Simulation summary

A substitutional cobalt impurity at the silicon site in 4H-SiC (4H polytype, charge 0, spin 1/2, on the hexagonal site of Si, about Cs symmetry, nucleus: Co with 4 C at 1.92 to 1.96 Å, part of the defect and with the most spin) was studied in DD-PBE0 on HSE06 geometries (remark: transition-metal guests' couplings missed their lab check; may be spin-contaminated; the orbital term is left out, and may be large), where its isotropic ⁵⁹Co hyperfine coupling a equals -73.4 MHz and its axial ⁵⁹Co hyperfine coupling b (A∥ = a + 2b) equals 123 MHz.
Within PBEsol on HSE06 geometries, Co on In's site in bixbyite In2O3 [Ia-3] (charge 0, spin 2, on the In site with 6 O at a mean 2.18 Å, about S6 symmetry, nucleus: Co with 6 O at 2.06 to 2.08 Å, part of the defect and with the most spin) (remark: transition-metal guests' couplings missed their lab check; the orbital term is left out, and may be large) is found to have an isotropic ⁵⁹Co hyperfine coupling a of -130 MHz and an axial ⁵⁹Co hyperfine coupling b (A∥ = a + 2b) of -38.5 MHz.
Within PBEsol on HSE06 geometries, Co on Hf's site in monoclinic HfO2 [P21/c] (charge 0, spin 5/2, about C1 symmetry, nucleus: Co with 6 O at 1.85 to 2.14 Å, part of the defect and with the most spin) (remark: transition-metal guests' couplings missed their lab check; a lower, rearranged state exists; the orbital term is left out, and may be large) is found to have an isotropic ⁵⁹Co hyperfine coupling a of -108 MHz and an axial ⁵⁹Co hyperfine coupling b (A∥ = a + 2b) of 14.4 MHz.
A cobalt substitutional in Si (charge -2, spin 3/2, about Td symmetry, nucleus: Co with 4 Si at 2.31 Å, part of the defect and with the most spin) was studied in r2SCAN on HSE06 geometries (remark: transition-metal guests' couplings missed their lab check; sensitive to the k-mesh; the orbital term is left out, and may be large; in a test radical the isotropic part was over 25% off the all-electron value), where its isotropic ⁵⁹Co hyperfine coupling a equals -36.6 MHz and its axial ⁵⁹Co hyperfine coupling b (A∥ = a + 2b) equals 0.00 MHz.
A substitutional cobalt impurity at the zinc site in ZnO (charge +1, spin 2, about Cs symmetry, nucleus: Co with 4 O at 1.86 to 1.89 Å, part of the defect and with the most spin) was studied in HSE06 (remark: transition-metal guests' couplings missed their lab check; the orbital term is left out, and may be large), where its isotropic ⁵⁹Co hyperfine coupling a equals -159 MHz and its axial ⁵⁹Co hyperfine coupling b (A∥ = a + 2b) equals 45.9 MHz.